Calculated properties

Within r2SCAN meta-GGA, RuInSr2O6 (C2/m) is found to have a Curie-Weiss temperature θCW of -101 K.
C18H14CuN8O8S2 (P-1) was studied in r2SCAN+rVV10, where its Curie-Weiss temperature θCW equals -0.77 K.
Within r2SCAN+U+rVV10, cobalt dioxide (CoO2) (C2/m) is found to have a Curie-Weiss temperature θCW of -93 K.
α1-chromium(II) diphosphate was studied in r2SCAN+U, where its Curie-Weiss temperature θCW equals -31 K.
Within r2SCAN+U+rVV10, VO(SO4)·6H2O (P-1) is found to have a Curie-Weiss temperature θCW of -0.13 K.
Within r2SCAN meta-GGA, RuSrF6 (C2) is found to have a Curie-Weiss temperature θCW of -3.1 K.
WAlO4 (P2_1/c) was studied in r2SCAN+U, where its Curie-Weiss temperature θCW equals -22 K.
serpentine Co3Si2O9H4 (P31m) was studied in r2SCAN+U+rVV10, where its Curie-Weiss temperature θCW equals 13 K.
Within r2SCAN+U+rVV10, MnK2Br4 (P2_1/m) is found to have a Curie-Weiss temperature θCW of -3.8 K.
Li2MgVF6 (R3) was studied in r2SCAN+U, where its Curie-Weiss temperature θCW equals -0.90 K.
Within r2SCAN+U, Hg2NiTeO6 (R-3) is found to have a Curie-Weiss temperature θCW of -38 K.
C6H26As2Mn3N8S6 (P-1) was studied in r2SCAN meta-GGA, where its Curie-Weiss temperature θCW equals -132 K.